Calculated properties

Within r²SCAN, an O atom (neighbours Ga at 1.85 Å (which has 3 O), Ga at 1.86 Å (4 O), Ga at 1.97 Å (5 O); 2.76 Å from the defect) at interstitial H (charge -1; as H on metal; nearest metals Ga at 1.6 Å, In at 2.3 Å, Ga at 3.0 Å, In at 3.1 Å and Ga at 3.2 Å) in In-Ga-O in the amorphous phase (In:Ga at. ratio 1:5) (remark: not checked against measurements; a learned potential made the glass; usually not the lowest form at this charge; without the cell's charged background, about 0.2 eV higher per unit of positive charge; with the core hole its sign may differ) is found to have an initial-state O 1s binding-energy shift (relative to its element's mean in the defect-free film) of 0.15 eV and an initial-state O 1s binding-energy shift (relative to the same atom without the defect) of -0.53 eV.